DFT results

Nd2Fe17N3 [R-3m]; r2SCAN meta-GGA; ΔEf -0.24 eV atom⁻¹
monoclinic Ge2Te3 [C2, #5]; HSE06 hybrid DFT; theoretical direct gap Eg^dir 1.58 eV
orthorhombic SnGeSe2 [Pmc21, #26]; r2SCAN+rVV10; magnetic moment 0.00 μB/atom
orthorhombic ZrSnO4 [Cmmm, #65]; HSE06 hybrid DFT; theoretical direct gap Eg^dir 3.89 eV
orthorhombic Sr2GaSbS5 [Pnma, #62]; r2SCAN+rVV10; magnetic moment 0.00 μB/atom
orthorhombic NaSi2N3(010) [Cmc21, #36]; r2SCAN+rVV10; specific surface energy 2.05 J m⁻²
rhombohedral IrCu3(01-18) [R-3m, #166]; r2SCAN meta-GGA; workfunction 5.04 eV
Ba3(PO4)2 [R-3m]; diffusion Monte Carlo on cohesion (with LDA's fixed nodes, against r2SCAN+rVV10); diffusion Monte Carlo correction to the cohesive energy -0.17 eV atom⁻¹
orthorhombic TiP2S6 [Fdd2, #43]; r2SCAN+rVV10; bulk modulus B 15 GPa
rhombohedral Ti3Co4Cu [R-3m, #166]; DFT (PBEsol); ΔEf -0.35 eV atom⁻¹
hexagonal Ti10Sn3Sb3 [P-62m, #189]; r2SCAN meta-GGA; theoretical Eg 0.00 eV
Co2Ni6Cu3 [R-3m]; PBEsol+DMFT at 600 K with a fixed double counting, paramagnetic; DMFT spectral gap in the paramagnetic state 0.0 eV; DMFT mass enhancement 1/Z 2.14; linear specific-heat coefficient γ (DMFT, per f.u.) 107.2 mJ/(mol K²); largest instantaneous local magnetic moment along one axis from DMFT 1.69 μB; largest long-time local moment (z component, paramagnetic DMFT) 1.01 μB
tetragonal CuZn2AlS4 [I-42m, #121]; r2SCAN meta-GGA; reaction energy for loss of solid sulfur 1.29 eV per S atom; first-step mass loss due to S release 4.6 %
monoclinic RbCr3S5 [C2/m, #12]; r2SCAN meta-GGA; calculated density 3.78 g cm⁻³; energy above the lowest-energy combination of other phases -14 meV per atom; cohesion energy 4.07 eV atom⁻¹
PrInTe2 [R-3m]; r2SCAN+rVV10; shear modulus 20 GPa; Young's modulus (Y) 50 GPa
rhombohedral CaGeTe2 [R-3m, #166]; r2SCAN+rVV10; volume 29.4 Å^3/atom